HSE06 on r²SCAN+rVV10 geometries predicts that a free-standing ZrO2 slab (parent phase: tetragonal P42/nmc, orientation: (110), cation layers: 6) (1 adsorbed HF per face per 26 Å² surface unit cell, indices based on a 3.6 × 3.6 × 5.2 Å unit cell) (remark: not checked against measurements; it may have no barrier to the lower form; only metastable) has a surface energy (mean of both faces, relative to the crystal and free HF at 0 K) of 0.49 J/m², an energy relative to the bulk monoclinic (P21/c) phase and free HF at 0 K of 230.5 meV per cation and an energy change from the bare film (per HF taken up, negative if favorable) of -2.136 eV.
HSE06 on r²SCAN+rVV10 geometries predicts that a free-standing (101) slab of polar orthorhombic (Pca21) HfO2 with 4 cation layers (polar c axis, OH⁻ groups added to the positive face and H⁺ ions to the negative face, 1 of each per 36 Å² surface cell) (remark: not checked against measurements) has a surface energy (mean of both faces, relative to the crystal and free H2O at 0 K) of 1.22 J/m², an energy relative to the bulk monoclinic (P21/c) phase and free H2O at 0 K of 762.9 meV per cation, an energy of the crystal that it was cut from relative to the bulk monoclinic (P21/c) phase of 72.4 meV per cation and an energy change from the bare film (per pair of charges put on the faces, taking up H2O, negative if favorable) of -2.587 eV.